Simulation summary

Q: What does PBEsol give for the band of the wag of SiH2 bonded to Cl and Si (one mode per cell) at the reacting site after the step SiH2Cl2(g) → SiH2Cl* + Cl* (at two neighbouring top atoms (bare Si and bare Si)) on otherwise H-passivated (111) surface of Si (1.2 nm² per periodic cell) (remark: not checked against measurements; the product may have lower forms)?
A: The surface-normal component of the infrared intensity per cell is 70 km/mol.

Q: What does rev-vdW-DF2//r2SCAN+rVV10 give for the reaction GaCl2* + H* → GaCl* + HCl(g) (elimination from an adsorbed fragment; the group's Cl leaves with the other site's H) at two bonded surface atoms (Ga-H and N-GaCl2) on otherwise clean GaN(10-10) (1.32 nm² cell) (remark: not checked against measurements; the surface rearranged as it relaxed)?
A: The reaction energy to the separated products is 1.25 eV.

Task: estimate the PBEsol with a finer k-mesh on r2SCAN+rVV10 geometries result for a shorted capacitor of polar (Pca21) HfO2 (001) between W(110) electrodes (8 cation planes thick, bcc W strained to fit the film, abrupt single-domain model, polarization counted from cubic fluorite, with 1/2 N added for each outermost cation at its top interface, at the bottom electrode) (remark: the same calculation in r2SCAN+rVV10 missed its lab check; includes any change in the interface's bonding).
Answer: change in electron Schottky barrier height on polarization reversal (P away from minus toward the electrode) -0.52 eV

Task: estimate the r2SCAN ΔSCF result for the V(O)-Si(Zr) associate in monoclinic ZrO2 (charge 0, on the O site with 3 Zr at 2.05 to 2.16 Å, atom: Zr with 6 O at 2.02 to 2.18 Å, 2.2 Å from the defect) (remark: such values missed their lab check, which had only other elements).
Answer: Zr 3d core-level binding energy shift from the defect-free crystal 0.09 eV, initial-state Zr 3d binding-energy shift with respect to the pristine crystal 0.29 eV and screening contribution to the Zr 3d binding-energy shift with respect to the pristine crystal -0.20 eV